Computed values

DFT-HSE06 predicts that Pb2TiSnO6 [P4/mmm] has a computed E_gap of 3.5 eV.

DFT-PBEsol gives a (100)-oriented RbCuO2 surface [C2/c] (12.7 Å film) an electron affinity χ of 3.9 eV.

DFT-r2SCAN predicts that a neutral Ca interstitial in CaMn2NAs [Cmcm] (30-atom cell) has a largest atomic shift in the host crystal of 1.218 Å.

BEEF-vdW predicts that a Pb atom occupying an Al lattice site in LaYAl2 [Fm-3m] (1 in 16) (remark: doubtful) has an energy of substitution of 0.1 eV.